Calculated properties

the reaction IrH(CO)4* → IrH(CO)3* + CO* on Ir(111) / harmonic transition-state theory on RPBE//rev-vdW-DF2 (remark: it probably has a faster way to split; no saddle, as the path falls straight to the products; a reactant or product has no intact minimum) / log10 of the backward rate constant in site⁻¹ s⁻¹ at 300 °C and unit coverages: 0.7
SiHBr3(a) → SiBr3(a) + H(a) on the Mo(321) facet / harmonic transition-state theory on optB88-vdW//rev-vdW-DF2 (remark: the same calculation in rev-vdW-DF2 missed its lab check on barriers; it probably has a faster way to split; only an estimate, as no saddle converged; a reactant or product has no intact minimum) / log10 of the backward rate constant in site⁻¹ s⁻¹ at 300 °C and unit coverages: -2.9
the reaction H2O* + I* → HI* + OH* on Al-terminated γ-TiAl(110) / harmonic transition-state theory on r2SCAN+rVV10//rev-vdW-DF2 (remark: the same calculation in rev-vdW-DF2 missed its lab check on barriers; the slab's lower magnetic state isn't used) / log10 of the backward rate constant in site⁻¹ s⁻¹ at 300 °C and unit coverages: 10.9
surface reaction Ti(NH3)Cl4_ads → Ti(NH3)Cl3_ads + Cl_ads on TiN(100), N/Ti termination / harmonic transition-state theory on optB88-vdW//rev-vdW-DF2 (remark: the same calculation in rev-vdW-DF2 missed its lab check on barriers; a lower minimum than the products' lies just after the saddle) / log10 of the backward rate constant in site⁻¹ s⁻¹ at 300 °C and unit coverages: 10.3
CHCHCHC* → CHCHCH* + C* step on the tetragonal MoSi2(112) surface with Si termination / harmonic transition-state theory on RPBE//rev-vdW-DF2 (remark: the surface itself rearranges) / log10 of the backward rate constant in site⁻¹ s⁻¹ at 300 °C and unit coverages: 5.1
the reaction cyclo[CH2CH2CH2CHCH]* → cyclo[CH2CH2CHCHCH]* + H* on Co(0001) / harmonic transition-state theory on RPBE//rev-vdW-DF2 / log10 of the backward rate constant in site⁻¹ s⁻¹ at 300 °C and unit coverages: 8.8 / common logarithm of the reaction probability per molecule striking the surface from the gas at 300 °C: -10.9
SiF3N(CH3)2_ads → SiF2N(CH3)2_ads + F_ads on silicon-terminated CoSi2(111) / harmonic transition-state theory on RPBE//rev-vdW-DF2 (remark: the saddle is mainly another motion than the bond's breaking) / log10 of the backward rate constant in site⁻¹ s⁻¹ at 300 °C and unit coverages: 1.0 / common logarithm of the reaction probability per molecule striking the surface from the gas at 300 °C: -17.0
Ti(CH3)Cl3(ads) → Ti(CH3)Cl2(ads) + Cl(ads) on Si-terminated C54-phase TiSi2(111) / harmonic transition-state theory on rev-vdW-DF2 (remark: this method missed its lab check on barriers; a pose that displaces a surface atom is lower) / log10 of the backward rate constant in site⁻¹ s⁻¹ at 300 °C and unit coverages: 8.0
reaction Co(iPr-amd)* → Co* + iPr-amd* on Al/Co-terminated CoAl(110), iPr-amd: N,N'-diisopropylacetamidinate / harmonic transition-state theory on RPBE//rev-vdW-DF2 (remark: may include the slab's own magnetism; the program warned about an electronic state) / log10 of the backward rate constant in site⁻¹ s⁻¹ at 300 °C and unit coverages: 13.1
the reaction SiBr2Cl2* → SiBr2Cl* + Cl* on Si-terminated NbSi2(10-12) / harmonic transition-state theory on RPBE//rev-vdW-DF2 (remark: a lower path, on which other bonds change too, may exist) / log10 of the backward rate constant in site⁻¹ s⁻¹ at 300 °C and unit coverages: -0.3 / common logarithm of the reaction probability per molecule striking the surface from the gas at 300 °C: -13.0
the reaction Ta(CH3CH(CH2)CH3)Cl4* → TaCl4* + CH3CH(CH2)CH3* on Al-terminated Al3Ta(110) / harmonic transition-state theory on r2SCAN+rVV10//rev-vdW-DF2 (remark: the same calculation in rev-vdW-DF2 missed its lab check on barriers; the program warned about an electronic state) / log10 of the backward rate constant in site⁻¹ s⁻¹ at 300 °C and unit coverages: -2.2
reaction P2* → 2 P* on Ni-terminated δ-Ni2Si(100) (axes b < a < c) / harmonic transition-state theory on rev-vdW-DF2 (remark: this method missed its lab check on barriers; the surface itself rearranges; the saddle has no imaginary mode on a rigid slab; the barrier may be too low, as DFT didn't follow the whole path) / log10 of the backward rate constant in site⁻¹ s⁻¹ at 300 °C and unit coverages: 5.9
elementary step WOI2* + * → WOI* + I* on tetragonal WSi2(112) with Si termination / harmonic transition-state theory on r2SCAN+rVV10//rev-vdW-DF2 (remark: the same calculation in rev-vdW-DF2 missed its lab check on barriers; no saddle, as the path falls straight to the products) / log10 of the backward rate constant in site⁻¹ s⁻¹ at 300 °C and unit coverages: 6.3
reaction Si3H8* → SiH3SiH2* + SiH3* on Ru/Si-terminated CsCl-type RuSi(110) / harmonic transition-state theory on optB88-vdW//rev-vdW-DF2 (remark: the same calculation in rev-vdW-DF2 missed its lab check on barriers; a bond is so stretched that an adsorbate may be little more than its pieces; the barrier may be too low, as DFT didn't follow the whole path; it probably has a faster way to split) / log10 of the backward rate constant in site⁻¹ s⁻¹ at 300 °C and unit coverages: 3.9
surface step Al(C2H5)2* + ScI3* → Al(C2H5)2I* + ScI2* on the Al/Sc-terminated (111) face of Al3Sc / harmonic transition-state theory on RPBE//rev-vdW-DF2 (remark: an adsorbate has partly split; a lower path, on which other bonds change too, may exist) / log10 of the backward rate constant in site⁻¹ s⁻¹ at 300 °C and unit coverages: 7.7
the reaction CH2CHC(O)CHCHCHC* + O* → CH2CHC(O)CHCCHC* + OH* on Ni(111) / harmonic transition-state theory on RPBE//rev-vdW-DF2 / log10 of the backward rate constant in site⁻¹ s⁻¹ at 300 °C and unit coverages: 4.0